| crystal | symmetry | theory | result |
|---|---|---|---|
| monoclinic K₃La₂DyTe₆ | C2/m | r2SCAN+rVV10 | electrons per atom (filled shells, K 3p) 6.0; band centre from the valence band top (filled shells, K 3p) -13.50 eV; electrons per atom (filled shells, La 5d) 1.8; electrons per atom (filled shells, La 4f) 0.2; band centre from the valence band top (filled shells, La 4f) -0.80 eV; electrons per atom (filled shells, Dy 5d) 1.8 |
| orthorhombic La₂Pt₃ | Immm | DFT-r2SCAN | formation energy -1.2 eV/atom |
| orthorhombic LaZr₄N₆ | Cmcm | DFT-r2SCAN | plasma frequency 2.80 eV; rms Fermi velocity 6.04 ×10⁵ m/s; resistivity times mean free path 40.9 ×10⁻¹⁶ Ω m²; lowest plasma frequency 1.44 eV; highest plasma frequency 4.24 eV; resistivity times mean free path along best axis 19.2 ×10⁻¹⁶ Ω m² |
| LiLaCl4 | I41/a | DFT-HSE06 | calculated band gap 6.2 eV |
| Cs3Fe2Cl9 | P-3m1 | r2SCAN+U+rVV10 | mean Bader charge (Cs) 0.87 e; mean Bader charge (Fe) 1.66 e; mean Bader charge (Cl) -0.66 e |
| orthorhombic LiBaClF₂ | Cmcm | DFT-HSE06 | calculated least direct gap 7.73 eV; calculated band gap with spin-orbit coupling 7.72 eV |
| cubic ScAu₂In | Fm-3m | DFT-r2SCAN | elastic constant (C11) 126 GPa; elastic constant (C12) 112 GPa; elastic constant (C44) 54.8 GPa |
| KYHP3O10 | P-1 | DFT-r2SCAN | gap slope with pressure 90.1 meV/GPa; calculated gap slope with log volume -3.77 eV; calculated least direct gap slope with log volume -4.34 eV; hydrostatic bulk modulus 41.9 GPa |
| monoclinic Ac₂NiMnO₆ | C2/m | r2SCAN+U | electron effective mass 0.80 m_e |
| orthorhombic Sc₃Pt₄In₄ | Immm | DFT-r2SCAN | plasma frequency 3.75 eV; rms Fermi velocity 5.70 ×10⁵ m/s; resistivity times mean free path 21.4 ×10⁻¹⁶ Ω m²; lowest plasma frequency 2.68 eV; highest plasma frequency 4.78 eV; resistivity times mean free path along best axis 12.6 ×10⁻¹⁶ Ω m² |
| CaLaPd5Sn2 | P4/mmm | DFT-r2SCAN | states at the Fermi level 0.40 per eV per atom |
| triclinic YPTeS₃ | P-1 | r2SCAN+rVV10 | electrons per atom (filled shells, Y 4d) 1.7; electrons per atom (filled shells, P 3p) 2.9; electrons per atom (filled shells, Te 5s) 1.8; band centre from the valence band top (filled shells, Te 5s) -10.23 eV; electrons per atom (filled shells, Te 5p) 4.3; band centre from the valence band top (filled shells, Te 5p) -1.73 eV |
| YBiCl6 | C2 | DFT-HSE06 | calculated least direct gap 5.09 eV; calculated band gap with spin-orbit coupling 3.84 eV; calculated least direct gap with spin-orbit coupling 3.92 eV |
| trigonal NaCaNi | P-3m1 | DFT-r2SCAN | plasma frequency 4.19 eV; rms Fermi velocity 6.17 ×10⁵ m/s; resistivity times mean free path 19.1 ×10⁻¹⁶ Ω m²; lowest plasma frequency 3.51 eV; highest plasma frequency 4.50 eV; resistivity times mean free path along best axis 16.4 ×10⁻¹⁶ Ω m² |
| monoclinic Mg₂AgGa₂Al₂ | C2/m | DFT-r2SCAN | states at the Fermi level per eV per atom of its element (Ag 4d) 0.038; states at the Fermi level per eV per atom of its element (Ga 4s) 0.074; states at the Fermi level per eV per atom of its element (Ga 4p) 0.32; states at the Fermi level per eV per atom of its element (Al 3p) 0.29 |
| orthorhombic CeEuB₈ | Cmmm | DFT-r2SCAN | plasma frequency 1.47 eV; rms Fermi velocity 1.71 ×10⁵ m/s; resistivity times mean free path 43.0 ×10⁻¹⁶ Ω m²; lowest plasma frequency 1.18 eV; highest plasma frequency 1.91 eV; resistivity times mean free path along best axis 27.4 ×10⁻¹⁶ Ω m² |